r2SCAN predicts that Hf on Ga's site in zinc-blende GaAs [F-43m] (charge +1) has an interatomic separation r(Hf-As) for the 4 As atoms closest to Hf of 2.57 Å and a Hf–As stretching force constant for the 4 nearest As neighbors of 8.7 eV/Å².